DFT results

formula  symmetry  functional  remark  result
TiIrRhAl  I-4m2  DFT-PBEsol  -  lowest zone-center optical phonon frequency (negative if imaginary) 140.5 1/cm
Sc2C  P-3m1  optPBE-vdW  without LO-TO splitting  highest Γ-point phonon frequency 453 1/cm
RuNbCN  Amm2  BEEF-vdW  -  DOS within ~0.2 eV of EF 0.512 states/eV per atom
cubic FeCo2Ga  Fm-3m  CHGNet 0.3.0 (machine-learned potential)  without LO-TO splitting  highest Γ-point phonon frequency 153 1/cm
WHfZrO6  P312  rMS-RPBEl  -  formation energy from the elements -2.4 eV/atom
ZrTiSi  I4/mmm  DFT-r2SCAN  -  DOS within ~0.2 eV of EF 0.910 states/eV per atom
monoclinic InGaAlN3  Cm  DFT-HSE06  -  electron effective mass m* 0.20 m0
monoclinic Nb2ZrTiS4Se4  C2/m  rVV10  -  formation energy from the elements -1.1 eV/atom